Computed values

Task: estimate the PBE0-D3(BJ)//ωB97X-D3(BJ) result for SiCl3⁻ formation from Co(SiCl3)(CO)4 by gas-phase DEA with loss of neutral Co(CO)4 (remark: not checked against measurements; the double hybrid and the other functionals disagree).
Answer: thermochemical threshold at 0 K -0.35 eV

Q: What does r²SCAN+rVV10 give for a top Al atom (originally bonded to 5 F) carrying 1 CH3 (the surface has 1 F fewer) on amorphous AlF3 (1.39 nm² cell) (remark: one site of one small amorphous model)?
A: The Bader charge of the Al atom is 2.56 e, the total Bader charge of the ligands is -0.73 e, the outward atomic displacement of Al is 0.08 Å, the shortest bond distance from the Al atom to the surface is 1.82 Å and the number of unbroken bonds between the Al atom and the surface is 4.

Q: What does DFT (r2SCAN) give for an In atom (bonded to 5 O at 2.08 to 2.18 Å) in amorphous phase of InGaZnO4 (3 K/ps quench) (defect-free, quenched sample 8) (remark: such values missed their lab check, which had only other elements; a learned potential made the glass)?
A: The ¹¹⁵In quadrupole coupling C_Q (eQV_zz/h) is 216 MHz and the electric field gradient asymmetry parameter is 0.57.

Q: What does ωB97M-V/SMD//B3LYP-D4 with 12 explicit outer waters give for the aqueous equilibrium [Co(H2O)6]²⁺ + C3H3N2⁻ ⇌ [Co(C3H4N2)(OH)(H2O)4]⁺ + H2O (ligand, in any protonation state: imidazole) (remark: this method missed its lab check; the method's mean absolute error on like measurements is 1.8 log units)?
A: The lg K for complex formation at 25 °C is 10.4 and the Δ_rG° at 25 °C is -59.6 kJ/mol.